Computed values

binary-encounter-Bethe (BEB) theory on Hartree-Fock orbitals with an ωB97M-V threshold predicts that gaseous VO(OH)2 (name: dihydroxooxovanadium) (remark: not checked against measurements; its ionization threshold is unsure; Hartree-Fock's electronic state may differ from DFT's) has a 10 eV total electron ionisation (EI) cross-section of 0.0538 Å², a 12 eV total electron ionisation (EI) cross-section of 0.225 Å², a 15 eV total electron ionisation (EI) cross-section of 0.621 Å², a 20 eV total electron ionisation (EI) cross-section of 2.03 Å², a 30 eV total electron ionisation (EI) cross-section of 4.44 Å² and a 50 eV total electron ionisation (EI) cross-section of 6.79 Å². PBEsol on HSE06 geometries predicts that carbon on the oxygen site in α-Al2O3 (charge -1, spin 1/2, about C2 symmetry, nucleus: O with 4 Al at 1.84 to 1.99 Å, 2.79 Å from the atom with the most spin, mean of 2 alike) has a ¹⁷O Fermi contact term of -3.02 MHz, an axial component of the ¹⁷O hyperfine tensor, (A∥ − A_iso)/2 of -2.06 MHz, a ¹⁷O quadrupole coupling constant of 2.77 MHz and a Voronoi spin population of the atom of 0.013 electrons.